CdSnBi2 (I-42d); DFT-LDA; cell volume per atom: 36 Å³/atom